First-principles data

MgCd2S2Se [Cm] was studied in DD-r2SCANH, where its calculated widest gap near the Fermi level equals 3.096 eV and its calculated gap between filled and empty levels equals 3.096 eV. KNaAu2Se2 [Amm2] was studied in DSH, where its calculated widest gap near the Fermi level equals 3.252 eV and its calculated gap between filled and empty levels equals 3.252 eV. In at the Ga position (InGa) (site 2 of 2) in Ga3Al2As5 [Cm] (1 in 9) was studied in HSE06, where its calculated widest gap near the Fermi level equals 1.839 eV and its calculated gap between filled and empty levels equals 1.839 eV. Measurements on Al0.40Ga0.60As (alloy, F-43m) find a band gap of 1.92 eV (film, 296 K, band-edge photoluminescence peak energy, composition by AES). S at the O position (SO) (site 2 of 2) in K3YB2O6 [Pnnm] (1 in 24) was studied in HSE06 (remark: doubtful: the cell isn't fully relaxed), where its calculated widest gap near the Fermi level equals 4.458 eV and its calculated gap between filled and empty levels equals 4.458 eV. Within HSE06, Cu at the Pd position (CuPd) in pyrite-type palladium pernitride (1 in 16) is found to have a calculated widest gap near the Fermi level of 0.206 eV and a calculated gap between filled and empty levels of 0.000 eV. A neutral N vacancy in HgZnC4N4Se4 [P1] (28-atom cell) was studied in PBEsol (remark: doubtful: it relaxed to a cell whose proportions differ from the given one's by over 8%), where its calculated widest gap near the Fermi level equals 1.040 eV and its calculated gap between filled and empty levels equals 0.503 eV. BaAl2S2Se2 [Cccm] was studied in r2SCAN+D3(BJ), where its calculated widest gap near the Fermi level equals 3.765 eV and its calculated gap between filled and empty levels equals 3.765 eV. Within RS-DDH, Rb4AuICl2 [P2/m] is found to have a calculated widest gap near the Fermi level of 5.051 eV and a calculated gap between filled and empty levels of 5.051 eV. Within HSEsol, Fe substituting for Al in chalcopyrite AgAlS2 [I-42d] (10% Fe) is found to have a calculated widest gap near the Fermi level of 2.029 eV, a calculated gap between filled and empty levels of 2.029 eV, a net spin moment of the cell of 5 μB and a largest spin moment on one atom of 3.856 μB. Experiment gives undoped AgAlS2 (chalcopyrite, I-42d) a band gap of 3.13 eV. BeHgZn2Te4 [I-4] was studied in r2SCAN+D3(BJ)-ATM, where its calculated widest gap near the Fermi level equals 1.565 eV and its calculated gap between filled and empty levels equals 1.565 eV. Within HSE06, Cl at the O position (ClO) (site 1 of 2) in Rb4RhO5 [I4] (1 in 15) (remark: doubtful) is found to have a calculated widest gap near the Fermi level of 0.597 eV. Cd at the In position (CdIn) in In2Al3P5 [C2] (1 in 6) was studied in r2SCAN, where its calculated widest gap near the Fermi level equals 1.978 eV and its calculated gap between filled and empty levels equals 0.000 eV.